First-principles data

We ran r2SCAN+U on monoclinic Li2FeO3 (C2/m) and found that its heat of formation is -1.9 eV atom⁻¹.
We ran r2SCAN+U on tetragonal CdNi2O4 (I4_1/a) and found that its min(E_non-FM) − EFM is 6 meV per magnetic atom.
When As2I4·H2O (P1) is calculated with r2SCAN+D4, the density is 4.03 g/cm^3 and the formation energy with respect to competing phases is 58 meV/atom.
We ran PBE on cubic TiRh7 (Fm-3m) and found that its net magnetic moment μ is 0.0 Bohr magnetons per atom.
When rhombohedral LuSF (R-3m) is calculated with DD-r2SCANH with spin-orbit coupling, the computed band-gap energy is 4.2 eV.
We ran r2SCAN+D4 on monoclinic GaIBr2 (C2/m) and found that its computed band-gap energy is 3.2 eV.
When rhombohedral Li5BiS4 (R-3m) is calculated with PBEsol, harmonic, the minimum PBEsol ω_opt at Γ (< 0 if imaginary) is 20 cm-1, the GGA-PBEsol frequency of the top Gamma-point phonon excluding the LO shift is 450 cm-1, the lowest phonon frequency at cell-doubling q-points (PBEsol, negative if imaginary) is 12 cm-1, the most negative imaginary-mode wavenumber calculated with the PBEsol functional (0 if none) is 0 cm-1, the upper edge of the PBEsol phonon spectrum is 499 cm-1 and the average phonon wavenumber in GGA-PBEsol is 259 cm-1.
When tetragonal CaCo2P2 (I4/mmm) is calculated with r2SCAN, the density is 5.20 g/cm^3, the cohesive energy per atom is 4.52 eV atom⁻¹ and the D(EF) is 0.44 per eV per atom.
When cubic Ba4Al3B3O13 (P-43n) is calculated with r2SCAN, the atomic volume is 15 A^3/atom.
We ran r2SCAN+U on rhombohedral Ni2Mn3Ti3O12 (R3) (remark: the magnetic order is undecided) and found that its net magnetic moment μ is 0.6 Bohr magnetons per atom.
We ran PBE on orthorhombic Rb2Li2SiS4 (C222) and found that its net magnetic moment μ is 0.0 Bohr magnetons per atom.
When monoclinic Cs2SnTe3 (C2/m) is calculated with r2SCAN, the atomic volume is 49 A^3/atom.
We ran HSE06 on tetragonal HgGaBS4 (I-4) and found that its computed smallest valence-to-conduction band separation at the same k-point is 2.76 eV.
We ran r2SCAN+U on orthorhombic CaFe2O4 (calcium ferrite) (Pna2_1) and found that its heat of formation is -2.0 eV atom⁻¹. Experiment gives CaFe2O4 (Pnma) a formation enthalpy of -363.37 kcal/mol (298 K).
We ran r2SCAN+U on monoclinic Ni2B6O11 (C2) and found that its bulk elastic modulus is 199 GPa.
When tetragonal Pt2MnSi (I4/mmm) is calculated with r2SCAN, the density is 13.71 g/cm^3, the formation energy with respect to competing phases is 186 meV/atom, the cohesive energy per atom is 5.36 eV atom⁻¹ and the D(EF) is 0.33 per eV per atom.